Within r2SCAN+rVV10, RhAu3Sb2 [P1] is found to have a formation energy of -0.20 eV/atom.
a (10-17)-oriented magnesium hafnate surface [R-3] was studied in r2SCAN meta-GGA, where its surface energy equals 1.15 J/m2.
Within r2SCAN meta-GGA, HfAgSn2 [P4/nmm] is found to have a formation energy of -0.16 eV/atom.
Within r2SCAN meta-GGA, FePd6Au [I41/amd] is found to have a net magnetic moment of 0.64 μB/atom.
Within r2SCAN meta-GGA, Mn3Te4 [C2/m] is found to have a volume of 26.3 Å³/atom.
Within r2SCAN meta-GGA, Sc5MgSi [C2/m] is found to have a net magnetic moment of 0.21 μB/atom.
a (01-15)-oriented Li2HfTeO6 surface [R3] was studied in r2SCAN+rVV10, where its surface energy equals 1.69 J/m2.
SrFe4V2O12 [R3m] was studied in r2SCAN+U, where its largest atomic moment equals 3.85 μB, its magnetisation equals 0.00 T and its lead of parallel spins over the best other order equals -187 meV per magnetic atom.
BeB2C [C2] was studied in r2SCAN meta-GGA, where its net magnetic moment equals 0.00 μB/atom.
Fe2PdSi2 [I4/mmm] (no spin) was studied in r2SCAN meta-GGA, where its shear modulus equals 31.8 GPa and its Young's modulus equals 90.1 GPa.
Within r2SCAN+rVV10, FeP3N6 [Pna21] is found to have a volume of 11.3 Å³/atom.
6H-perovskite Ba3CuRu2O9 [Cmcm] was studied in r2SCAN meta-GGA, where its calculated band gap equals 0.81 eV.
Within r2SCAN+rVV10, Bi2GaSnTe6 [P21/m] is found to have a formation energy of -0.27 eV/atom.
Within r2SCAN meta-GGA, MgAl2TiO6 [Pna21] is found to have a calculated band gap of 3.84 eV.
Within r2SCAN meta-GGA, Y5B2 [P-6m2] is found to have a volume of 23.7 Å³/atom.
Within HSE06 hybrid DFT, AgTiF6 [P4/m] is found to have a calculated least direct gap of 2.92 eV.
Sb2SiS5 [C2/c] was studied in r2SCAN+rVV10, where its density equals 3.45 g/cm³, its energy above competing phases equals 30 meV/atom and its cohesive energy equals 3.68 eV/atom.
Within r2SCAN+U, Cu2Ni3O5 [C2/m] is found to have a calculated band gap of 1.15 eV.
In3AsS6 [C2/c] was studied in r2SCAN+rVV10, where its formation energy equals -0.60 eV/atom.
Within r2SCAN+U, Cu2FeRh3O7 [P-1] is found to have a calculated band gap of 1.09 eV.
Within HSE06 hybrid DFT, Be6Al2O9 [P-31m] is found to have a net magnetic moment of 0.00 μB/atom.
a (101)-oriented Nb15Al3Sn2 surface [P-4m2] was studied in r2SCAN meta-GGA, where its surface energy equals 2.18 J/m2.
CuRuS3 [R-3c] was studied in r2SCAN+rVV10, where its volume equals 15.9 Å³/atom.
Within r2SCAN+U, V5SiO12 [P2/m] is found to have a volume of 9.4 Å³/atom.